magnesium selenate (space group Cmcm); r2SCAN+U+rVV10; ρ: 3.90 g/cm^3
ZrSi2-type hafnium disilicide; r²SCAN; ρ: 8.02 g/cm^3; energy relative to the most stable decomposition products: 12 meV atom⁻¹; cohesive energy: 5.82 eV atom⁻¹; density of states at the Fermi level: 0.21 per eV per atom; vs experiment: density = 8.03 g/cm³ (theoretical density)
AgLaBaSe$_3$ (space group Cmcm); r2SCAN+rVV10; ρ: 6.00 g/cm^3; energy relative to the most stable decomposition products: -30 meV atom⁻¹; cohesive energy: 4.81 eV atom⁻¹
Zr5C3As2 (space group R-3m); r²SCAN; ρ: 6.76 g/cm^3; energy relative to the most stable decomposition products: 16 meV atom⁻¹; cohesive energy: 6.82 eV atom⁻¹; density of states at the Fermi level: 0.39 per eV per atom
SrTi2O5 (space group Pmmn); r²SCAN; ρ: 3.99 g/cm^3; energy relative to the most stable decomposition products: 17 meV atom⁻¹; cohesive energy: 6.56 eV atom⁻¹
LaPtAl (space group Pnma); r²SCAN; ρ: 9.20 g/cm^3; energy relative to the most stable decomposition products: -20 meV atom⁻¹; cohesive energy: 5.53 eV atom⁻¹; density of states at the Fermi level: 0.45 per eV per atom
Cu$_3$Li (space group I4/mmm); r²SCAN; ρ: 7.10 g/cm^3; energy relative to the most stable decomposition products: 25 meV atom⁻¹; cohesive energy: 3.32 eV atom⁻¹; density of states at the Fermi level: 0.29 per eV per atom
Sc$_4$Sb$_3$S (space group R-3m); r2SCAN+rVV10; ρ: 5.18 g/cm^3; energy relative to the most stable decomposition products: 50 meV atom⁻¹; cohesive energy: 4.88 eV atom⁻¹; density of states at the Fermi level: 0.27 per eV per atom
Cu8AuGa7O16 (space group P1); r²SCAN; ρ: 6.03 g/cm^3; energy relative to the most stable decomposition products: 185 meV atom⁻¹; cohesive energy: 4.35 eV atom⁻¹
V$_2$Tm$_2$O$_7$ pyrochlore; r²SCAN; ρ: 7.56 g/cm^3; energy relative to the most stable decomposition products: 43 meV atom⁻¹; density of states at the Fermi level: 0.06 per eV per atom
ordered Sr$_{0.5}$Ca$_{0.5}$CO$_3$ (space group Pmc2$_1$); r²SCAN; ρ: 3.34 g/cm^3; energy relative to the most stable decomposition products: 3 meV atom⁻¹; cohesive energy: 6.06 eV atom⁻¹
RuBi$_{15}$Y$_{16}$O$_{48}$ (space group P1); r²SCAN; ρ: 7.12 g/cm^3; energy relative to the most stable decomposition products: 89 meV atom⁻¹; cohesive energy: 5.54 eV atom⁻¹
Ca8Mn15GeSb16 (space group Cm); r2SCAN+rVV10; ρ: 5.04 g/cm^3; energy relative to the most stable decomposition products: 33 meV atom⁻¹; cohesive energy: 3.55 eV atom⁻¹
Li$_{12}$BiFe$_4$O$_{32}$H$_4$P$_7$ (space group P1); r2SCAN+U; ρ: 3.42 g/cm^3; energy relative to the most stable decomposition products: 102 meV atom⁻¹
BeAl2SiN4 (space group I-42m); r²SCAN; ρ: 3.25 g/cm^3; energy relative to the most stable decomposition products: 50 meV atom⁻¹; cohesive energy: 5.82 eV atom⁻¹
MgCdTi2O6 (space group R3); r²SCAN; ρ: 4.97 g/cm^3; energy relative to the most stable decomposition products: 10 meV atom⁻¹; cohesive energy: 5.80 eV atom⁻¹